Simulation summary

Na4CuO3 in Cm, start: HSE06 by DFT (HSE06) => bandgap of the HSE06 calculation used as input to G0W0 2.77 eV
trirutile O6Ta2V by DFT (HSE06) => bandgap of the HSE06 calculation used as input to G0W0 1.55 eV
Mo2O3 in R-3c by DFT (HSE06) => bandgap of the HSE06 calculation used as input to G0W0 2.80 eV
InMoO3 in R3c, start: HSE06 by DFT (HSE06) => bandgap of the HSE06 calculation used as input to G0W0 1.13 eV